Calculated properties

| Crystal | Symmetry | Functional | Density [g/cc] | ΔE vs. competing phases [meV per atom] | Cohesion energy [eV atom⁻¹] | DOS at the Fermi level [per eV per atom] |
|---|---|---|---|---|---|---|
| LaTh2As3 | C2/m | r2SCAN+rVV10 | 8.30 | 2 | 6.05 | 0.46 |
| Fe4Ir | I4/m | r2SCAN meta-GGA | 11.10 | 5 | 5.28 | 0.43 |